Within hybrid DFT (HSE06), O migration by the vacancy mechanism in wurtzite GaN [P63mc] (path: the lowest for long-range travel within one plane, on N's site, paired with a vacancy of N, charge +2) (remark: the pair may not be bound; not checked against measurements) is found to have a migration barrier of 4.10 eV.

diffusion of the Co vacancy along the coincidence interface of Si-terminated CoSi2(111) with N-terminated wurtzite AlN(000-1) (surface cell ratio 9:13, misorientation 13.9°, ε1 = 0.7% and ε2 = 0.7% in AlN) was studied in RPBE (remark: the same calculation in r2SCAN missed its lab check; an idealized interface), where its [1̄01] migration barrier equals 2.04 eV, its [12̄1] migration barrier equals 2.27 eV, its minimum migration barrier over directions, relative to the bulk value equals -0.28 eV and its migration barrier in the easiest direction minus the bulk's, plus the segregation energy equals -1.46 eV.

Diffusion of interstitial potassium in beta-silicon nitride (path: the lowest for long-range travel along one line, charge +1) was studied in DFT-PBEsol (remark: not checked against measurements), where its migration barrier equals 0.10 eV, its ΔV_m (> 0 if the migration barrier rises under compression) equals 0.1 Å³, its rate of change of the diffusion barrier with equibiaxial tensile strain in the (001) plane equals -14 meV/% and its dE_m/dε (uniaxial stress ∥ [100], tensile ε > 0) equals -4 meV/%.

Within DFT (r2SCAN), diffusion of interstitial carbon in zinc-blende Si₀.₅Ge₀.₅ [F4̄3m] (an ordered alloy, path: the lowest for long-range travel, charge 0) (remark: not checked against measurements) is found to have a migration barrier of 0.90 eV, a ΔV_m (> 0 if the migration barrier rises under compression) of -3.0 Å³, a strain derivative of the migration barrier for biaxial strain in the (001) plane (tensile positive), minimum over orientations of -91 meV/%, a maximum ∂E_m/∂ε_biax over orientations, (001) plane, tensile strain positive of 116 meV/%, a minimum strain derivative of the migration barrier over orientations, uniaxial stress along [110] (tensile strain positive) of -63 meV/% and a maximum strain derivative of the migration barrier over orientations, uniaxial stress along [110] (tensile strain positive) of 99 meV/%.

Within hybrid DFT (HSE06), vacancy-assisted diffusion of substitutional carbon on oxygen sites in anatase (titanium dioxide) (path: the lowest for long-range travel along one line, charge 0) (remark: not checked against measurements) is found to have a migration barrier of 2.09 eV.

Vacancy-assisted diffusion of substitutional tungsten on nickel sites in MnP-type nickel monosilicide [Pnma] (path: the lowest for long-range travel along one line) was studied in RPBE (remark: not checked against measurements), where its migration barrier equals 2.02 eV.

Within DFT (r2SCAN), diffusion of the Sc self-interstitial in bulk L12 Al3Sc (remark: not checked against measurements; the defect's lowest form includes an antisite, and might come apart; a path might leave an antisite behind) is found to have a migration energy of 0.80 eV.

Vacancy-mediated titanium diffusion in tantalum carbide [Fm3̄m] (on the Ta sublattice, in a pair with one Ta vacancy) was studied in RPBE on r²SCAN geometries (remark: not checked against measurements; activation energies built on it missed their lab check), where its 3D migration barrier equals 5.21 eV and its highest saddle-point energy for solute jumps, relative to the most stable solute–vacancy pair equals 4.37 eV.

Within RPBE, diffusion of interstitial carbon in WC-type tantalum nitride (path: the lowest for long-range travel) (remark: a doubtful electronic state; not checked against measurements) is found to have a migration barrier of 2.66 eV.

Vacancy-assisted diffusion of substitutional gallium on ruthenium sites in hcp ruthenium (path: the lowest for long-range travel) was studied in RPBE, where its migration barrier equals 2.02 eV.

diffusion of the Rh self-interstitial along the Σ5 (310)[001] symmetric tilt grain boundary in CsCl-type RhAl was studied in RPBE (remark: not checked against measurements), where its [001] migration barrier equals 1.82 eV.

the vacancy left by removing one Si atom from the Si-terminated (110) surface of FeB-type TiSi (outermost atoms shifted to the lowest-energy configuration found without enlarging the as-cut cell) was studied in DFT-PBEsol (remark: the same calculation in r2SCAN missed its lab check on pure metals' adatoms; uses lower magnetic states in which it wasn't relaxed; this form of the face wouldn't be stable in equilibrium), where its energy barrier to migration parallel to [001] equals 1.24 eV, its Q_∥ (E_f + E_m) for diffusion parallel to [001], stoichiometric crystal at 300 °C equals 1.42 eV, its migration energy E_m for motion across [001] equals 2.22 eV and its activation energy Q for diffusion transverse to [001], formation plus migration, at exact stoichiometry and 300 °C equals 2.40 eV.